The band of the umbrella of CH3 bonded to Si (3 modes per cell) at the reacting site before the step O-SiMe3* + SiCl4 → O-SiCl3* + SiMe3Cl (earlier: SiMe3(NMe2) binds at O-H and loses NMe2 as HNMe2) on SiO$_{2}$(101) (α-cristobalite, 4.9 single silanols/nm²) (in-plane cell area of 1.6 nm²) was studied in rev-vdW-DF2 (remark: not checked against measurements), where its integrated IR absorption intensity per cell, polarised along the surface normal equals 17 km/mol.